DFT results

Crystal; System; Method; Remark; Migration barrier at a hydrostatic volumetric strain of -1.5% [eV]; Migration barrier at a hydrostatic volumetric strain of +1.5% [eV]; Activation energy for migration under -2% biaxial strain in the (001) plane [eV]; Activation energy for migration under +2% biaxial strain in the (001) plane [eV]; Migration energy at -1% strain under uniaxial stress along [100] [eV]; Migration energy at +1% strain under uniaxial stress along [100] [eV]
monoclinic ZrO2; K_i migration, path: the lowest for long-range travel along one line, charge +1; r2SCAN; "a rival form or path lies close; not checked against measurements"; 2.212; 1.942; 2.277; 1.862; 2.149; 2.014